Calculated properties

## B1 Hf3 Sn1 (Cmcm, orthorhombic)
DFT (r2SCAN) results
R at λ = 450 nm: 44 %
R at λ = 550 nm: 47 %
R at λ = 633 nm: 48 %
R at λ = 650 nm: 48 %